Calculated properties

amorphous InGaZnO4 with a low mass density of 5.53 g cm⁻³, O atom (bonded to 1 In, 1 Ga and 1 Zn; 3.50 Å from the defect) at an O vacancy holding two H (charge 0; as two H on metals; the missing O was bonded to 4 In; nearest metals In at 2.1 Å, In at 2.3 Å, In at 2.3 Å, In at 2.5 Å and Zn at 3.5 Å) | r²SCAN (remark: not checked against measurements; a learned potential made the glass; the structure isn't a minimum in HSE06; with the core hole its sign may differ) | initial-state O 1s binding-energy shift (relative to its element's mean in the defect-free film) -0.14 eV | initial-state O 1s binding-energy shift (relative to the same atom without the defect) -0.11 eV